Simulation summary

1. a-SiO$_2$ (4.1 OH/nm²), band of the Si-O stretch of OH bonded to Si (the lower in wavenumber of 2 such; one mode per cell) at the reacting site before the step O-SiHCl2* + H2O → O-SiHCl(OH)* + HCl (earlier: SiHCl3 binds at O-H and loses Cl as HCl), computational cell 1.5 nm² in area: PBEsol (remark: not checked against measurements; one small patch, and a learned potential made the glass) out-of-plane IR intensity per cell 15 km/mol
2. otherwise H-passivated (110) surface of Si, band of the antisymmetric deformation of CH3 bonded to Si (2 modes per cell) at the reacting site after the step SiH3CH3(g) → SiH2CH3* + H* (at two bonded surface atoms (bare Ge and bare Ge)), computational cell 1.3 nm² in area: rev-vdW-DF2 (remark: not checked against measurements; the product may have lower forms) out-of-plane IR intensity per cell 0.9 km/mol
3. bare Mo(110), band of the symmetric Mo-Cl stretch of Cl bonded to three Mo (mixed with the symmetric W-Cl stretch of Cl bonded to Mo and W; one mode per cell) at the reacting site before the step WCl4* → WCl3* + Cl* (earlier: WCl5 dissociates at its bond to Cl), 1.1 nm² cell: rev-vdW-DF2 (remark: not checked against measurements) out-of-plane IR intensity per cell 2.0 km/mol
4. (0001) face of beta-Si$_3$N$_4$ carrying 6.0 NH$_2$ sites and 6.0 NH sites per nm², band of the symmetric C-H stretch of CH2 bonded to two C (mixed with the C-H stretch of CH2 bonded to two C; one mode per cell) at the reacting site after the step Ru(chd)(CO)3 → Ru(chd)(CO)2* + CO (chd = 1,3-cyclohexadiene), computational cell 1.5 nm² in area: PBEsol (remark: not checked against measurements; the product may have lower forms) out-of-plane IR intensity per cell 1.0 km/mol
5. a-InGaZnO$_4$ (6.9 OH/nm²), band of the bend of OH bonded to two Zn (the lower in wavenumber of 2 such; one mode per cell) at the reacting site before the step O-AlCl2* + H2O → O-AlCl(OH)* + HCl (earlier: AlCl3 monomer binds at O-H and loses Cl as HCl), computational cell 1.2 nm² in area: PBEsol (remark: not checked against measurements; one small patch, and a learned potential made the glass) out-of-plane IR intensity per cell 0.3 km/mol
6. hydroxyl-terminated beta-Ga$_2$O$_3$(010) with 5.8 terminal and 5.8 bridged OH per nm², band of the bend of OH bonded to two Ga (mixed with the Ga-O stretch of OH bonded to Ga; the 6th highest in wavenumber of 6 such; 2 modes per cell), computational cell 1.4 nm² in area: PBEsol (remark: not checked against measurements) out-of-plane IR intensity per cell 12 km/mol
7. hydroxylated monoclinic HfO$_2$($\bar{1}$11) with terminal and bridging OH densities of 2.3 and 2.3 nm⁻² respectively, band of the bend of OH bonded to Hf and In (the lower in wavenumber of 2 such; one mode per cell) at the reacting site after the step O-H* + InMe3 → O-InMe2* + CH4, computational cell 1.3 nm² in area: PBEsol (remark: not checked against measurements; another conformer than in r2SCAN+rVV10; noisy force constants; the product may have lower forms; rough, from few k-points) IR intensity per cell summed over both in-plane directions 83 km/mol
8. hydroxylated α-Al2O3(0001), with 15.3 bridging OH per nm², band of the bend of CH bonded to two C (mixed with the C-C stretch of CH bonded to two C; the 4th highest in wavenumber of 9 such; one mode per cell) at the reacting site after the step O-H* + SiPh(OMe)3 → O-SiPh(OMe)2* + MeOH, 1.4 nm² cell: PBEsol (remark: not checked against measurements; the product may have lower forms; rough, from few k-points) IR intensity per cell summed over both in-plane directions 1.6 km/mol
9. Ir(111), with a quarter layer of O in fcc hollows (2×2), band of the skeletal bend at C bonded to three C and Ru (mixed with the skeletal bend at CH bonded to two C and Ru; the 3rd highest in wavenumber of 4 such; 2 modes per cell) at the reacting site after the step Ru(EtCp)2 → C14H17Ru* + H* (Ru(EtCp)2 dissociates at a C-H bond of an ethyl's CH3), 1.0 nm² cell: rev-vdW-DF2 (remark: not checked against measurements; the product may have lower forms) out-of-plane IR intensity per cell 1.3 km/mol
10. clean Ge(001)-2×1, band of the wag of BH2 bonded to two Ge (one mode per cell) at the reacting site after the step BH3(g) → BH2* + H* (at the two atoms of one dimer (bare Ge and bare Ge)), 2.6 nm² cell: r2SCAN+rVV10 (remark: not checked against measurements; other bonds also changed, which the equation doesn't show; the product may have lower forms) out-of-plane IR intensity per cell 0.8 km/mol
11. pristine Ru(0001) slab, band of the antisymmetric stretch of H bonded to Ru and Si (mixed with the symmetric stretch of H bonded to Ru and Si; 2 modes per cell) at the reacting site after the step SiH3(NiPr2) → SiH3* + NiPr2*, computational cell 1.0 nm² in area: PBEsol (remark: not checked against measurements; the product may have lower forms) out-of-plane IR intensity per cell 2.3 km/mol